- TS for Ta-O bond rupture in TaO(OH)₂-OTaO(OH)₂ (cluster model of Ta₂O₅) by aqueous OH⁻, 4 further explicit waters, etchant at 1 mol/L, hydrolysis; at this point: Ta-O breaks: ωB97M-V/SMD//B3LYP-D4 Wiberg bond order between the central Ta and the leaving O 0.07, IAO-derived charge of the tantalum center 1.92 e, q_IAO(leaving O) -0.84 e
- third transition state in the aqueous cleavage of the Ta-O bond of TaO(OH)2-OTaO(OH)2 (a cluster model of Ta2O5) by HO2⁻ (keeping its O-O bond), 3 further explicit waters, etchant at 1 mol/L, a path on which the metal first binds the new group; at this point: H transfer: ωB97M-V/SMD//B3LYP-D4 Wiberg bond order between the central Ta and the leaving O 0.65, IAO-derived charge of the tantalum center 1.93 e, q_IAO(leaving O) -0.82 e